Within r2SCAN+rVV10, CO on aminated monoclinic HfO₂(001) bearing 3.8 nm⁻² bridging NH₂ and 3.8 nm⁻² bridging OH (coverage 0.95 per nm², intact) (remark: the surface is metastable, as it has a lower form) is found to have a surface preparation energy (distortion to the adsorption geometry) of 0.08 eV, an adsorbate deformation energy of 0.00 eV, an interaction energy between the distorted adsorbate and distorted surface of -0.54 eV, a ΔEc,nl on adsorption (nonlocal dispersion term) of -0.15 eV, a ΔZPE_ads of 0.06 eV and a highest harmonic wavenumber of the adsorbate of 2178 cm⁻¹. Within r2SCAN+rVV10, clean c-TaN(100) substrate, distorted, after MoO₂Cl₂ adsorption (coverage 0.65 per nm², intact) (remark: the thin slab distorts; the surface is metastable, as it has a lower form) is found to have a surface preparation energy (distortion to the adsorption geometry) of 2.45 eV, an adsorbate deformation energy of 6.85 eV, an interaction energy between the distorted adsorbate and distorted surface of -16.05 eV, a ΔEc,nl on adsorption (nonlocal dispersion term) of -0.64 eV, a ΔZPE_ads of 0.04 eV and a highest harmonic wavenumber of the adsorbate of 725 cm⁻¹. Cr(CO)₆ adsorbed on a bare NiSi(010) slab, Pnma convention with the shortest lattice constant along b (coverage 0.89 per nm², intact) was studied in r2SCAN+rVV10 (remark: the thin slab distorts; the surface is metastable, as it has a lower form; at best metastable, as a reacted form is lower in r2SCAN+rVV10), where its surface preparation energy (distortion to the adsorption geometry) equals 0.41 eV, its adsorbate deformation energy equals 3.52 eV, its interaction energy between the distorted adsorbate and distorted surface equals -4.97 eV and its ΔEc,nl on adsorption (nonlocal dispersion term) equals -0.67 eV. Within r2SCAN+rVV10, H2O2 adsorbed on chlorinated rutile TiO2(110), with 2.6 terminal Cl and 2.6 bridging Cl per nm² (coverage 0.87 per nm², intact) (remark: at best metastable, as a reacted form is lower in r2SCAN+rVV10) is found to have a surface preparation energy (distortion to the adsorption geometry) of 0.28 eV, an adsorbate deformation energy of 0.03 eV, an interaction energy between the distorted adsorbate and distorted surface of -1.65 eV, a ΔEc,nl on adsorption (nonlocal dispersion term) of -0.26 eV, a ΔZPE_ads of 0.08 eV and a highest harmonic wavenumber of the adsorbate of 3536 cm⁻¹. Within r2SCAN+rVV10, Cl₂ on 4H-SiC(0001) terminated by one H atom per surface Si atom (coverage 1.02 per nm², intact) is found to have a surface preparation energy (distortion to the adsorption geometry) of 0.00 eV, an adsorbate deformation energy of 0.01 eV, an interaction energy between the distorted adsorbate and distorted surface of -0.18 eV, a ΔEc,nl on adsorption (nonlocal dispersion term) of -0.11 eV, a ΔZPE_ads of 0.01 eV and a highest harmonic wavenumber of the adsorbate of 499 cm⁻¹. Within r2SCAN+rVV10, HCl adsorbed on β-Si3N4(0001) with 6.0 NH2 and 6.0 NH per nm² (coverage 0.67 per nm², intact) (remark: at best metastable, as a reacted form is lower in r2SCAN+rVV10) is found to have a surface preparation energy (distortion to the adsorption geometry) of 0.00 eV, an adsorbate deformation energy of 0.00 eV, an interaction energy between the distorted adsorbate and distorted surface of -0.14 eV, a ΔEc,nl on adsorption (nonlocal dispersion term) of -0.08 eV, a ΔZPE_ads of 0.03 eV and a highest harmonic wavenumber of the adsorbate of 2949 cm⁻¹. N₂ on Ir(111) bearing a (2×2) quarter layer of O at fcc sites (coverage 0.98 per nm², intact) was studied in r2SCAN+rVV10, where its surface preparation energy (distortion to the adsorption geometry) equals 0.15 eV, its adsorbate deformation energy equals 0.02 eV, its interaction energy between the distorted adsorbate and distorted surface equals -1.01 eV, its ΔEc,nl on adsorption (nonlocal dispersion term) equals -0.19 eV, its ΔZPE_ads equals 0.07 eV and its highest harmonic wavenumber of the adsorbate equals 2245 cm⁻¹. SiMe2(NMe2)2 adsorbed on bare AlN(10-10) (coverage 1.08 per nm², intact) was studied in r2SCAN+rVV10 (remark: at best metastable, as a reacted form is lower in r2SCAN+rVV10), where its surface preparation energy (distortion to the adsorption geometry) equals 0.51 eV, its adsorbate deformation energy equals 0.91 eV, its interaction energy between the distorted adsorbate and distorted surface equals -4.02 eV and its ΔEc,nl on adsorption (nonlocal dispersion term) equals -0.75 eV. MoF6 adsorbed on Si0.5Ge0.5(100)-(2×1), with one H on each dimer atom (coverage 0.82 per nm², intact) was studied in r2SCAN+rVV10 (remark: the gap nearly closes, so it's sensitive to the cell and method; one random arrangement of the alloy; at best metastable, as a reacted form is lower in r2SCAN+rVV10), where its surface preparation energy (distortion to the adsorption geometry) equals 0.02 eV, its adsorbate deformation energy equals 0.10 eV, its interaction energy between the distorted adsorbate and distorted surface equals -0.73 eV and its ΔEc,nl on adsorption (nonlocal dispersion term) equals -0.26 eV. SiCl₄/fluorinated rutile-SnO₂(110) (F_t 4.7 nm⁻², F_br 4.7 nm⁻²) (coverage 0.78 per nm², intact) was studied in r2SCAN+rVV10 (remark: at best metastable, as a reacted form is lower in r2SCAN+rVV10), where its surface preparation energy (distortion to the adsorption geometry) equals 0.01 eV, its adsorbate deformation energy equals 0.00 eV, its interaction energy between the distorted adsorbate and distorted surface equals -0.46 eV, its ΔEc,nl on adsorption (nonlocal dispersion term) equals -0.32 eV, its ΔZPE_ads equals 0.01 eV and its highest harmonic wavenumber of the adsorbate equals 622 cm⁻¹. Within r2SCAN+rVV10, AlMe3 adsorbed on hydroxylated wurtzite ZnO(10-10), with 3.0 terminal OH, 3.0 bridging OH and 3.0 H2O per nm² (coverage 0.75 per nm², intact) (remark: a bond of the surface opens) is found to have a surface preparation energy (distortion to the adsorption geometry) of 0.64 eV, an adsorbate deformation energy of 0.44 eV, an interaction energy between the distorted adsorbate and distorted surface of -2.71 eV and a ΔEc,nl on adsorption (nonlocal dispersion term) of -0.35 eV. Within r2SCAN+rVV10, WCl₅/a-Al₂O₃ with 7.2 surface OH groups per nm² (coverage 0.90 per nm², intact) (remark: one small patch, and a learned potential made the glass; the surface is metastable, as it has a lower form) is found to have a surface preparation energy (distortion to the adsorption geometry) of 0.45 eV, an adsorbate deformation energy of 0.57 eV, an interaction energy between the distorted adsorbate and distorted surface of -3.15 eV, a ΔEc,nl on adsorption (nonlocal dispersion term) of -0.49 eV, a ΔZPE_ads of 0.02 eV and a highest harmonic wavenumber of the adsorbate of 408 cm⁻¹. Within r2SCAN+rVV10, bis(N,N'-diisopropylacetamidinato)iron adsorbed on α-cristobalite SiO2(101) with 4.9 single silanols per nm² (coverage 0.61 per nm², intact) is found to have a surface preparation energy (distortion to the adsorption geometry) of 0.33 eV, an adsorbate deformation energy of 0.36 eV, an interaction energy between the distorted adsorbate and distorted surface of -1.92 eV and a ΔEc,nl on adsorption (nonlocal dispersion term) of -0.77 eV. H₂O on a fluorinated monoclinic ZrO₂(001) slab with 7.5 F in bridging sites per nm² (coverage 0.93 per nm², intact) was studied in r2SCAN+rVV10, where its surface preparation energy (distortion to the adsorption geometry) equals 0.22 eV, its adsorbate deformation energy equals 0.03 eV, its interaction energy between the distorted adsorbate and distorted surface equals -1.50 eV, its ΔEc,nl on adsorption (nonlocal dispersion term) equals -0.14 eV, its ΔZPE_ads equals 0.12 eV and its highest harmonic wavenumber of the adsorbate equals 3818 cm⁻¹. octafluorocyclobutane adsorbed on Ge(100)-(2×1), with one Cl on each dimer atom (coverage 0.78 per nm², intact) was studied in r2SCAN+rVV10, where its surface preparation energy (distortion to the adsorption geometry) equals 0.00 eV, its adsorbate deformation energy equals 0.00 eV, its interaction energy between the distorted adsorbate and distorted surface equals -0.25 eV and its ΔEc,nl on adsorption (nonlocal dispersion term) equals -0.20 eV. Within r2SCAN+rVV10, H2S adsorbed on fluorinated hexagonal La2O3(0001), with 15.0 F per nm² (coverage 0.83 per nm², intact) (remark: one of several forms of this termination; the surface is metastable, as it has a lower form) is found to have a surface preparation energy (distortion to the adsorption geometry) of 0.04 eV, an adsorbate deformation energy of 0.00 eV, an interaction energy between the distorted adsorbate and distorted surface of -0.56 eV, a ΔEc,nl on adsorption (nonlocal dispersion term) of -0.12 eV, a ΔZPE_ads of 0.06 eV and a highest harmonic wavenumber of the adsorbate of 2699 cm⁻¹. AlMe3 adsorbed on Si(111), with one CH3 on each top Si atom (coverage 0.87 per nm², intact) was studied in r2SCAN+rVV10, where its surface preparation energy (distortion to the adsorption geometry) equals 0.01 eV, its adsorbate deformation energy equals 0.03 eV, its interaction energy between the distorted adsorbate and distorted surface equals -0.50 eV and its ΔEc,nl on adsorption (nonlocal dispersion term) equals -0.26 eV. Within r2SCAN+rVV10, PCl₃/Rh(111), clean surface (coverage 1.01 per nm², intact) (remark: at best metastable, as a reacted form is lower in r2SCAN+rVV10) is found to have a surface preparation energy (distortion to the adsorption geometry) of 0.13 eV, an adsorbate deformation energy of 0.07 eV, an interaction energy between the distorted adsorbate and distorted surface of -2.57 eV, a ΔEc,nl on adsorption (nonlocal dispersion term) of -0.52 eV, a ΔZPE_ads of 0.02 eV and a highest harmonic wavenumber of the adsorbate of 540 cm⁻¹. WOCl₄/W(110), clean surface (coverage 0.88 per nm², intact) was studied in r2SCAN+rVV10 (remark: partly dissociated, with a bond stretched by over 18%; at best metastable, as a reacted form is lower in r2SCAN+rVV10), where its surface preparation energy (distortion to the adsorption geometry) equals 0.53 eV, its adsorbate deformation energy equals 5.35 eV, its interaction energy between the distorted adsorbate and distorted surface equals -11.15 eV, its ΔEc,nl on adsorption (nonlocal dispersion term) equals -0.87 eV, its ΔZPE_ads equals 0.00 eV and its highest harmonic wavenumber of the adsorbate equals 540 cm⁻¹. SiH4 adsorbed on hydroxylated MgO(111), with 13.1 bridging OH per nm² (coverage 1.09 per nm², intact) was studied in r2SCAN+rVV10, where its surface preparation energy (distortion to the adsorption geometry) equals 0.01 eV, its adsorbate deformation energy equals 0.00 eV, its interaction energy between the distorted adsorbate and distorted surface equals -0.20 eV, its ΔEc,nl on adsorption (nonlocal dispersion term) equals -0.12 eV, its ΔZPE_ads equals 0.03 eV and its highest harmonic wavenumber of the adsorbate equals 2235 cm⁻¹. Zr(NMe2)4 adsorbed on bare CoSi2(111), ending in a Si-Co-Si trilayer (coverage 0.91 per nm², intact) was studied in r2SCAN+rVV10, where its surface preparation energy (distortion to the adsorption geometry) equals 0.27 eV, its adsorbate deformation energy equals 2.92 eV, its interaction energy between the distorted adsorbate and distorted surface equals -7.35 eV and its ΔEc,nl on adsorption (nonlocal dispersion term) equals -1.24 eV. SiMe3Cl adsorbed on TiN(111), with a full layer of NH in the places of the next N (coverage 1.08 per nm², intact) was studied in r2SCAN+rVV10 (remark: an idealized termination), where its surface preparation energy (distortion to the adsorption geometry) equals 0.03 eV, its adsorbate deformation energy equals 0.00 eV, its interaction energy between the distorted adsorbate and distorted surface equals -0.50 eV and its ΔEc,nl on adsorption (nonlocal dispersion term) equals -0.35 eV. BuOH adsorbed on bare α-MoO3(010) (coverage 0.77 per nm², intact) was studied in r2SCAN+rVV10, where its surface preparation energy (distortion to the adsorption geometry) equals 0.09 eV, its adsorbate deformation energy equals 0.02 eV, its interaction energy between the distorted adsorbate and distorted surface equals -0.65 eV and its ΔEc,nl on adsorption (nonlocal dispersion term) equals -0.32 eV. Within r2SCAN+rVV10, AsH3 adsorbed on amorphous InGaZnO4 with 6.9 OH per nm² (coverage 0.86 per nm², intact) (remark: one small patch, and a learned potential made the glass; the surface is metastable, as it has a lower form) is found to have a surface preparation energy (distortion to the adsorption geometry) of 0.06 eV, an adsorbate deformation energy of 0.01 eV, an interaction energy between the distorted adsorbate and distorted surface of -0.52 eV, a ΔEc,nl on adsorption (nonlocal dispersion term) of -0.21 eV, a ΔZPE_ads of 0.04 eV and a highest harmonic wavenumber of the adsorbate of 2253 cm⁻¹. Within r2SCAN+rVV10, HfCl₄ on the GaAs(100) 2×2 reconstruction, As-dimer terminated, one H per dimer (coverage 0.78 per nm², intact) is found to have a surface preparation energy (distortion to the adsorption geometry) of 0.09 eV, an adsorbate deformation energy of 0.39 eV, an interaction energy between the distorted adsorbate and distorted surface of -1.38 eV, a ΔEc,nl on adsorption (nonlocal dispersion term) of -0.43 eV, a ΔZPE_ads of 0.01 eV and a highest harmonic wavenumber of the adsorbate of 371 cm⁻¹. Within r2SCAN+rVV10, AlHMe2 adsorbed on Ru(0001), with a quarter layer of O in hcp hollows (2×2) (coverage 0.99 per nm², intact) (remark: partly dissociated, with a bond stretched by over 18%; at best metastable, as a reacted form is lower in r2SCAN+rVV10) is found to have a surface preparation energy (distortion to the adsorption geometry) of 0.25 eV, an adsorbate deformation energy of 1.35 eV, an interaction energy between the distorted adsorbate and distorted surface of -4.44 eV and a ΔEc,nl on adsorption (nonlocal dispersion term) of -0.42 eV. Within r2SCAN+rVV10, NEt3 adsorbed on bare β-Mo2N(001) (coverage 0.69 per nm², intact) (remark: the surface is metastable, as it has a lower form) is found to have a surface preparation energy (distortion to the adsorption geometry) of 0.14 eV, an adsorbate deformation energy of 0.38 eV, an interaction energy between the distorted adsorbate and distorted surface of -2.05 eV and a ΔEc,nl on adsorption (nonlocal dispersion term) of -0.72 eV. Within r2SCAN+rVV10, AlCl₃ on bare C-type (bixbyite) In₂O₃(111) (coverage 0.56 per nm², intact) is found to have a surface preparation energy (distortion to the adsorption geometry) of 0.46 eV, an adsorbate deformation energy of 1.00 eV, an interaction energy between the distorted adsorbate and distorted surface of -4.81 eV, a ΔEc,nl on adsorption (nonlocal dispersion term) of -0.38 eV, a ΔZPE_ads of 0.03 eV and a highest harmonic wavenumber of the adsorbate of 749 cm⁻¹. AlMe2Cl on the clean, unpassivated RuO₂(110) surface (coverage 0.85 per nm², intact) was studied in r2SCAN+rVV10 (remark: partly dissociated, with a bond stretched by over 18%; the slab's magnetism is unchecked; the slab's magnetism is probably much exaggerated; at best metastable, as a reacted form is lower in r2SCAN+rVV10), where its surface preparation energy (distortion to the adsorption geometry) equals 0.89 eV, its adsorbate deformation energy equals 2.96 eV, its interaction energy between the distorted adsorbate and distorted surface equals -6.86 eV and its ΔEc,nl on adsorption (nonlocal dispersion term) equals -0.56 eV. Si2Cl6 adsorbed on bare RuAl(110) (coverage 1.00 per nm², intact) was studied in r2SCAN+rVV10 (remark: at best metastable, as a reacted form is lower in r2SCAN+rVV10), where its surface preparation energy (distortion to the adsorption geometry) equals 0.16 eV, its adsorbate deformation energy equals 0.17 eV, its interaction energy between the distorted adsorbate and distorted surface equals -1.83 eV and its ΔEc,nl on adsorption (nonlocal dispersion term) equals -0.75 eV. Within r2SCAN+rVV10, dicobalt hexacarbonyl tert-butylacetylene adsorbed on bare Co(0001) (coverage 0.68 per nm², intact) is found to have a surface preparation energy (distortion to the adsorption geometry) of 0.67 eV, an adsorbate deformation energy of 6.24 eV, an interaction energy between the distorted adsorbate and distorted surface of -11.47 eV and a ΔEc,nl on adsorption (nonlocal dispersion term) of -1.52 eV. Within r2SCAN+rVV10, Si₂Cl₆/Ta(110), clean surface (coverage 0.81 per nm², intact) (remark: at best metastable, as a reacted form is lower in r2SCAN+rVV10) is found to have a surface preparation energy (distortion to the adsorption geometry) of 0.08 eV, an adsorbate deformation energy of 0.12 eV, an interaction energy between the distorted adsorbate and distorted surface of -0.81 eV and a ΔEc,nl on adsorption (nonlocal dispersion term) of -0.60 eV.